Computed values

At the DFT (PBEsol) level, ordered Ga0.25Al0.75P0.75Sb0.25 [R3m] shows a hole mass (harmonic mean over directions) of 0.254 m_e, a shear modulus (Hill average) of 41.18 GPa, a Young's modulus (Hill average) of 104.5 GPa, an elastic constant C11 of 137.0 GPa, an elastic constant C12 of 47.53 GPa and an elastic constant C13 of 40.97 GPa. At the PBEsol+SOC level, PbGe3 [R-3m] shows a density of states within about 0.2 eV of the Fermi level of 0.135 states/eV per atom. At the HSE06 hybrid DFT level, scrutinyite (lead dioxide) shows a calculated band gap of 0.4 eV. As measured, PbO2 (β, P42/mnm) has an optical gap of 1.7 eV. At the DFT (PBEsol) level, LaY3Pd4O10 [Pm] shows a volume of 13 Å³/atom. At the Stillinger-Weber (force field) level, ordered Cd0.75Hg0.25S0.5Se0.5 [R3m] (sheared by +1.12% between the [0001] and [11-20] axes) shows an energy relative to the unstrained cell of 0.300 meV/atom and a shear stress of 0.325 GPa. According to r2SCAN meta-GGA, Nb3B2 [P4/mbm] (at the lattice parameters of V3B2) has a mean distance to the nearest neighbour of 2.048 Å and a mean distance from the Nb site to its first shell of neighbours of 2.381 Å. At the HISS level, ordered CdS0.25Te0.375Se0.375 [P1] shows a volume of 30 Å³/atom. At the r2SCAN meta-GGA level, epsilon-tantalum nitride [P-62m] (at a pressure of 8 GPa) (remark: without LO-TO splitting) shows a highest zone-center phonon of 726 cm-1. At the SevenNet-l3i5 (machine-learned potential) level, KClF2 [R-3m] shows a lowest optical phonon at the zone centre (negative if imaginary) of 80.57 cm⁻¹. At the DFT (PBEsol) level, Mg3Zn3HfO8 [C2/m] shows an electron effective mass of 0.27 m_e. According to PET-MAD-S 1.6 (machine-learned potential), ordered Ge0.4Sn0.6 [R3m] (remark: without LO-TO splitting) has a highest zone-center phonon of 226 cm-1. According to SCAN, CuAl4Si [R-3m] (on the lattice of PtAl4Si) has a density of states within about 0.2 eV of the Fermi level of 0.305 states/eV per atom. At the r2SCAN+D3(BJ) level, AgAuN4Te2 [P-1] (uniaxial [010] strain of -0.75%) shows an energy relative to the unstrained cell of 0.063 meV/atom and a uniaxial stress, positive in tension of -0.059 GPa. At the DFT-LDA level, Ga4AlBN6 [R3] shows a volume of 10 Å³/atom. At the r2SCAN meta-GGA level, Sr4YSc7O16 [Pm] (at a pressure of 2 GPa) shows a static dielectric constant of 18. According to DFT (PBEsol), In2GaSb3 [Imm2] has a lowest optical phonon at the zone centre (negative if imaginary) of 39.35 cm⁻¹, a mean lattice thermal conductivity at 300 K of 10.52 W/(m K) and a mean lattice thermal conductivity at 300 K with a single isotope of each element of 10.58 W/(m K). According to r2SCAN meta-GGA, CdSnZn2Te4 [I-4] has an electron effective mass of 0.23 m_e. According to HSE06 hybrid DFT, Mo6IrCu [Pm-3] has a density of states within about 0.2 eV of the Fermi level of 0.859 states/eV per atom. According to B1WC, ordered In0.25Ga0.75As [Amm2] has a calculated band gap of 0.9 eV. Measurements on In0.25Ga0.75As (alloy, F-43m) find a band gap of 1.18 eV (film, strained on GaAs, optical measurement). At the MACE-MPA-0 (machine-learned potential) level, BeCdSn2Sb2As2 [Fmm2] shows a volume of 29 Å³/atom. According to HSE06 hybrid DFT, ordered In0.2Ga0.8P0.4As0.6 [R3m] ((0001) biaxial strain, ε = -1.2%) has a lowest optical phonon at the zone centre (negative if imaginary) of 44.18 cm⁻¹. At the r2SCAN meta-GGA level, ZrSnO4 [Cmmm] shows a calculated band gap of 2.8 eV. According to r2SCAN+SOC, Nb2WCN2 [Amm2] has a formation energy of -0.8 eV/atom. At the r2SCAN+SOC level, HfPdAgAl [F-43m] (at a pressure of 5 GPa) shows a volume of 16 Å³/atom.